Compound & System & Functional & Remark & Result \\
\hline
Ti-alloyed polar Pca2₁ HfO2 with Ti on 6.25% of cation sites & (111) film, εxx = εyy = +1%, single SQS cell (Hf30Ti2O64) & DFT-r2SCAN & not checked against measurements & mean static permittivity (at fixed strain) 25.1; static permittivity normal to the film (at fixed strain) 24.0; mean optical permittivity 4.82; static permittivity along the long axis a (at fixed strain) 21.3; static permittivity along b (at fixed strain) 27.3; static permittivity along the polar axis c (at fixed strain) 26.7 \\
an isolated pair of neutral Mg and Ru atoms & lowest electronic state found, relative to the separate atoms & scalar-relativistic Hartree-Fock & not checked against measurements & interaction energy (1.1 Å apart) 61.87 eV; interaction energy (1.2 Å apart) 40.74 eV; interaction energy (1.3 Å apart) 27.55 eV; interaction energy (1.4 Å apart) 18.52 eV; interaction energy (1.5 Å apart) 12.67 eV; interaction energy (1.6 Å apart) 8.855 eV \\
amorphous In-Ga-Zn oxide (In:Ga:Zn = 3:1:2) & In atom (bonded to 5 O at 2.04 to 2.24 Å), defect-free, quenched sample 4 & LAK on r2SCAN geometries & such values missed their lab check, which had only other elements; a learned potential made the glass & quadrupole coupling C_Q of ¹¹⁵In 332 MHz \\
SiF2I(ads) → SiFI(ads) + F(ads) on Si-terminated TaSi2(10-12) & - & optB88-vdW//rev-vdW-DF2 & the same calculation in rev-vdW-DF2 missed its lab check & activation barrier from the adsorbed reactant 0.59 eV \\
free pair of neutral hydrogen and argon atoms & lowest electronic state found, relative to the separated-atom limit & scalar-relativistic LDA & not checked against measurements & interaction energy (0.25 Å apart) 313.1 eV; interaction energy (0.3 Å apart) 223.8 eV; interaction energy (0.35 Å apart) 164.4 eV; interaction energy (0.4 Å apart) 122.2 eV; interaction energy (0.45 Å apart) 91.45 eV; interaction energy (0.5 Å apart) 68.79 eV \\
reactant complex of the gas-phase reaction Mo(cyclo[CH2CHCHCHCHCHCH])(CO)2 + HOSiH2OSiH2OH → MoH(cyclo[CH2CHCHCHCHCHCH])(OSiH2OSiH2OH)(CO)2 & singlet; second reactant: a molecular model of a pair of neighbouring silanols; surface modeled: silica & r2SCAN-D4//ωB97X-D3(BJ) & not checked against measurements & enthalpy at 298 K relative to the separated reactants -115.4 kJ/mol \\
amorphous InGaZnO4 & O atom (bonded to 2 In and 2 Zn at 1.97 to 2.17 Å), quenched sample no. 4, free of defects & HSE06 on r2SCAN geometries & such values missed their lab check; a learned potential made the glass & quadrupole coupling C_Q of ¹⁷O 3.51 MHz \\
bare Mo(110) & MoOF4 adsorbed on a full inhibitor layer of butanethiol (bound by BuSH → C4H9S* + ½ H2; 5.9 per nm²), less one molecule per cell,, 1.54 nm² cell & r2SCAN+rVV10 & it binds more strongly between the inhibitors; the adsorbed precursor is ionized, so this holds only at about one per cell & shortest distance from the molecule's F to an inhibitor's H 2.19 Å; height of the precursor's Mo above the undisturbed layer's top heavy atom 0.7 Å; net Bader charge of the adsorbed molecule -0.79 e \\
one Cr atom on free-standing monolayer h-BN with a four-atom hole (one N and its three neighbours) whose 6 rim atoms each carry one H & - & RPBE on r2SCAN+rVV10 geometries & not checked against measurements & barrier to pass through the sheet from where it lands 1.17 eV \\
halite-type GaN with erbium replacing 4.17% of the host cations & zero stress, one Ga46Er2N48 special quasirandom structure (SQS) & r2SCAN+rVV10 & this method missed its lab check & energy relative to the wurtzite phase 820.9 meV per formula unit \\
decomposition of adsorbed SiBrI to adsorbed SiI and adsorbed Br on silicon-terminated TiSi(210) (indexed with b < c < a) & - & harmonic transition-state theory on r2SCAN+rVV10//rev-vdW-DF2 & the same calculation in rev-vdW-DF2 missed its lab check on barriers & log10 of the forward rate constant in s⁻¹ (200 °C) 10.8; log10 of the forward rate constant in s⁻¹ (300 °C) 11.1; log10 of the forward rate constant in s⁻¹ (400 °C) 11.4; log10 of the backward rate constant in s⁻¹ (300 °C, per site at unit coverages) 11.6 \\
polar o-HfO2 co-doped on the cation sublattice with Gd (12.5%) and Ta (12.5%) & zero stress, one Hf24Gd4Ta4O64 SQS supercell, coherent switching, oxygen moving across the cation planes, Pbcm pathway & r2SCAN+rVV10 & - & mean travel of the anions relative to the cations 0.698 Å; effective charge of an anion over its travel -2.03 e \\
reaction CHC* → CH* + C* on Al/Sc-terminated Al3Sc(111) precovered with 13.8 N per nm² & supercell area of 1.16 nm² & harmonic transition-state theory on rev-vdW-DF2 & this method missed its lab check on clean surfaces' barriers; the surface itself rearranges; the layer rearranges into a higher form than its reference, and a lower one may exist; an adsorbed state may be short-lived; an adsorbed atom has sunk below the surface; the layer has a lower arrangement that the search missed; the barrier may be too high, as the path starts above the reactants' lowest state; counts from the reactant's rearranged layer; the top may be too high, as its layer is in a higher form than the reactant's; the layer is metastable & log10 of the backward rate constant in s⁻¹ (300 °C, per site at unit coverages) -6.2 \\
gas-phase reaction TaF3Cl2 → TaF2Cl2 + F & - & PBE0-D3(BJ) & - & bond dissociation enthalpy at 298 K 538.1 kJ/mol; reaction entropy at 298 K and 1 bar 146 J/(mol K) \\
the reaction Co(acac)2* → Co(CH3C(O)CHC(CH2)O)(acac)* + H* on Si-terminated CoSi2(111) & acac: acetylacetonate & rev-vdW-DF2 & - & C-H distance in the transition state (breaking bond) 1.48 Å; magnitude of the transition state's imaginary frequency (rigid slab) 927 cm-1; net Bader charge on the adsorbate in the transition state -1.04 e; zero-point correction to the forward barrier -0.16 eV \\
antipolar Pbca-Hf0.25Zr0.75O2 with 6.25% O-site vacancies that are not charge-compensated & zero stress, one Zr24Hf8O60 special quasirandom structure (SQS) & HSE06 on r2SCAN+rVV10 geometries & not checked against measurements & energy relative to the polar Pca21 phase -10.7 meV per formula unit \\